Computed values

r2SCAN meta-GGA predicts that ordered Ba0.75Sr0.25B2S4 in P422 has a volume of 21.0 A^3/atom. r2SCAN meta-GGA predicts that La8Pt in Fm-3m has a magnetic moment of 0.23 μB per atom. r2SCAN meta-GGA gives K2Li3InO4 in P-1 an E_form of -1.79 eV per atom. r2SCAN meta-GGA predicts that AgSiAsTe in Pca21 has a volume of 25.6 A^3/atom. HSE06 hybrid DFT predicts that ordered SrCd0.5Zn0.5O2 in P21/m has a magnetic moment of 0.00 μB per atom. HSE06+D3 predicts that C6H4O4N4 in P-1 has a theoretical Eg (direct) of 2.66 eV, a mass per unit volume of 1.86 g cm⁻³ and an energy relative to competing phases of 88 meV/atom. HSE06 hybrid DFT gives Mg2WTe2Cl4 in P3m1 a theoretical band gap of 1.33 eV. r²SCAN, for the best-conducting or the mean polarisation predicts that NbSbS2 in P-6m2 has an interband onset energy (interband ε₂ = 1, best-conducting or average polarisation) of 0.68 eV.